Computed values

## bare Ru(0001), N atom (bonded to 2 C and Hf) of intact adsorbed Hf(NMe2)4, coverage 0.99 per nm²
r2SCAN+rVV10 results
length of the shortest nitrogen–carbon bond: 1.44 Å
maximum bond distance r_max(N–C): 1.45 Å
d_N-Hf: 2.09 Å
z − z(top heavy atom of the adsorbate-free surface): 4.6 Å

## bare (100) face of TiN, N atom (bonded to 2 C) of intact adsorbed 1,2,4-triazole, coverage 0.86 per nm²
r2SCAN+rVV10 results
length of the shortest nitrogen–carbon bond: 1.32 Å
maximum bond distance r_max(N–C): 1.35 Å
z − z(top heavy atom of the adsorbate-free surface): 4.4 Å

## gaseous bis(1-dimethylamino-2-methyl-2-propoxo)germanium (Ge(dmamp)2), N atom (bonded to 3 C and Ge), isolated molecule
r2SCAN+rVV10 results
length of the shortest nitrogen–carbon bond: 1.46 Å
maximum bond distance r_max(N–C): 1.47 Å
d_N-Ge: 2.29 Å

## gaseous N-methylmethanimine (MeNCH2), N atom (bonded to 2 C), isolated molecule
r2SCAN+rVV10 results
length of the shortest nitrogen–carbon bond: 1.26 Å
maximum bond distance r_max(N–C): 1.44 Å

## bare non-crystalline InGaZnO₄, N atom (bonded to 2 C and In, and to Zn of the surface) of intact adsorbed In(NMe2)3, coverage 0.86 per nm²
r2SCAN+rVV10 results
remark: one small patch, and a learned potential made the glass
length of the shortest nitrogen–carbon bond: 1.46 Å
maximum bond distance r_max(N–C): 1.47 Å
d_N-In: 2.24 Å
N–Zn bond length to the surface: 2.03 Å
z − z(top heavy atom of the adsorbate-free surface): 0.4 Å

## α-cristobalite SiO₂(101) surface with 4.9 single silanol groups per nm², N atom (in C9H22N3, which has no bond to the surface; bonded to 3 C) of reacted N,N'-diisopropyl-N'',N''-dimethylguanidine (turned into C9H22N3 (with H from the slab, with no bond to the surface)), coverage 0.61 per nm²
r2SCAN+rVV10 results
remark: other products may be lower
length of the shortest nitrogen–carbon bond: 1.35 Å
maximum bond distance r_max(N–C): 1.46 Å
z − z(top heavy atom of the adsorbate-free surface): 1.9 Å

## bare (10-10) face of AlN, N atom (in C4H13N2Si; bonded to 2 C and Si, and to Al of the surface) of reacted SiH(NMe2)3 (split into C4H13N2Si (on Al and N) and C2H6N (on Al)), coverage 1.08 per nm²
r2SCAN+rVV10 results
remark: other products may be lower
length of the shortest nitrogen–carbon bond: 1.48 Å
maximum bond distance r_max(N–C): 1.49 Å
d_N-Si: 1.93 Å
N–Al bond length to the surface: 1.99 Å
z − z(top heavy atom of the adsorbate-free surface): 1.8 Å

## hydroxylated m-HfO₂(-111) with terminal and bridging OH coverages of 2.3 and 2.3 nm⁻², N atom (bonded to 2 C and Si; one of 2 alike) of intact adsorbed SiH(NMe2)3, coverage 0.76 per nm²
r2SCAN+rVV10 results
length of the shortest nitrogen–carbon bond: 1.45 Å
maximum bond distance r_max(N–C): 1.46 Å
d_N-Si: 1.71 Å
z − z(top heavy atom of the adsorbate-free surface): 2.5 Å

## clean Mo(110), N atom (bonded to 2 C and Hf, and to Mo of the surface; one of 3 alike) of intact adsorbed Hf(NMe2)4, coverage 0.89 per nm²
r2SCAN+rVV10 results
length of the shortest nitrogen–carbon bond: 1.46 Å
maximum bond distance r_max(N–C): 1.47 Å
d_N-Hf: 2.15 Å
N–Mo bond length to the surface: 2.32 Å
z − z(top heavy atom of the adsorbate-free surface): 2.5 Å

## Al₂O₃ (amorphous, 7.2 surface OH per nm²), N atom (bonded to 3 C; one of 2 alike) of intact adsorbed 1,3-dimethylimidazol-2-ylidene, coverage 0.90 per nm²
r2SCAN+rVV10 results
remark: one small patch, and a learned potential made the glass; the surface is metastable, as it has a lower form
length of the shortest nitrogen–carbon bond: 1.36 Å
maximum bond distance r_max(N–C): 1.46 Å
z − z(top heavy atom of the adsorbate-free surface): 1.3 Å

## hydroxylated β-Ga2O3(010), with 5.8 terminal OH and 5.8 bridging OH per nm², N atom (in C6H18HfN3; bonded to 2 C and Hf, and to Ga of the surface) of the adsorbed product of the step O-H* + Hf(NMe2)4 → O-Hf(NMe2)3* + HNMe2, coverage 0.73 per nm²
r2SCAN+rVV10 results
remark: the product may have lower forms
length of the shortest nitrogen–carbon bond: 1.46 Å
maximum bond distance r_max(N–C): 1.47 Å
d_N-Hf: 2.36 Å
N–Ga bond length to the surface: 2.04 Å
z − z(top heavy atom of the adsorbate-free surface): 0.3 Å

## bare CoSi2(111), ending in a Si-Co-Si trilayer, N atom (in C6H18N3Sn; bonded to 2 C and Sn) of reacted Sn(NMe2)4 (split into C6H18N3Sn (on Co and Si) and C2H6N (on Si)), coverage 0.91 per nm²
r2SCAN+rVV10 results
remark: other products may be lower
length of the shortest nitrogen–carbon bond: 1.44 Å
maximum bond distance r_max(N–C): 1.45 Å
d_N-Sn: 2.04 Å
z − z(top heavy atom of the adsorbate-free surface): 3.7 Å

## β-Si3N4(0001) with 6.0 NH2 and 6.0 NH per nm², N atom (in C9H24HfN3; bonded to 2 C and Hf; accepting an H bond from N; one of 3 alike) of the adsorbed product of the step N-H* + Hf(NEtMe)4 → N-Hf(NEtMe)3* + HNEtMe, coverage 0.67 per nm²
r2SCAN+rVV10 results
remark: the product may have lower forms
length of the shortest nitrogen–carbon bond: 1.45 Å
maximum bond distance r_max(N–C): 1.46 Å
d_N-Hf: 2.12 Å
H···A contact length of the accepted hydrogen bond (D = N): 2.13 Å
z − z(top heavy atom of the adsorbate-free surface): 2.5 Å

## bare Ge(100), with buckled dimers (p(2×2)), N atom (in C3H8N; bonded to 2 C, and to Ge of the surface) of the adsorbed product of the step Hf(NEtMe)4 → Hf(NEtMe)3* + NEtMe*, coverage 0.78 per nm²
r2SCAN+rVV10 results
remark: the product may have lower forms
length of the shortest nitrogen–carbon bond: 1.44 Å
maximum bond distance r_max(N–C): 1.45 Å
N–Ge bond length to the surface: 1.87 Å
z − z(top heavy atom of the adsorbate-free surface): 1.3 Å

## adsorbate-free Si(100) with buckled Si-Si dimers in a p(2×2) arrangement, N atom (bonded to 2 C and Si, and to Si of the surface; one of 2 alike) of intact adsorbed SiH(NMe2)3, coverage 0.85 per nm²
r2SCAN+rVV10 results
remark: at best metastable, as a reacted form is lower
length of the shortest nitrogen–carbon bond: 1.49 Å
maximum bond distance r_max(N–C): 1.50 Å
d_N-Si: 1.83 Å
N–Si bond length to the surface: 2.00 Å
z − z(top heavy atom of the adsorbate-free surface): 1.4 Å